First-principles data

| compound | symmetry | functional | remark | mixing enthalpy with respect to Imm2 W2B3 and Imm2 W2C3 [meV per atom] |
|---|---|---|---|---|
| W2B2C | Imm2 | AM05 | doubtful: it includes the strain energy of another functional's geometry | 206.5 |